Simulation summary

Within DFT (r2SCAN), Fe2SbS3 (#6) is found to have a resistivity × MFP, worst axis of 115 ×10⁻¹⁶ Ω m².
Er6CoTe2 (#38) was studied in r²SCAN+rVV10, where its resistivity × MFP, worst axis equals 59.0 ×10⁻¹⁶ Ω m².
Within DFT (r2SCAN), La3Pt2Zn2Ge4 (#71) is found to have a resistivity × MFP, worst axis of 50.7 ×10⁻¹⁶ Ω m².
Within DFT (r2SCAN), Zr6AgSb2 (#189) is found to have a resistivity × MFP, worst axis of 48.7 ×10⁻¹⁶ Ω m².
Ga2Ti5N3 (#166) was studied in DFT (r2SCAN), where its resistivity × MFP, worst axis equals 23.3 ×10⁻¹⁶ Ω m².
Ba2YAg3Bi4 (P-4m2) was studied in r²SCAN+rVV10, where its resistivity × MFP, worst axis equals 91.1 ×10⁻¹⁶ Ω m².
Within DFT (r2SCAN), SrAu6In4 (#174) is found to have a resistivity × MFP, worst axis of 17.9 ×10⁻¹⁶ Ω m².
Within DFT (r2SCAN), LaMg2Au2Zn2 (R-3m) is found to have a resistivity × MFP, worst axis of 16.6 ×10⁻¹⁶ Ω m².
CaGa3Ge (#8) was studied in DFT (r2SCAN), where its resistivity × MFP, worst axis equals 42.4 ×10⁻¹⁶ Ω m².
Within DFT (r2SCAN), Sr2Ag2Zn15 (#166) is found to have a resistivity × MFP, worst axis of 18.4 ×10⁻¹⁶ Ω m².
Rh8Pt2Sn (C2/m) was studied in DFT (r2SCAN), where its resistivity × MFP, worst axis equals 12.5 ×10⁻¹⁶ Ω m².
Within DFT (r2SCAN), La2Rh2Sb (#71) is found to have a resistivity × MFP, worst axis of 41.8 ×10⁻¹⁶ Ω m².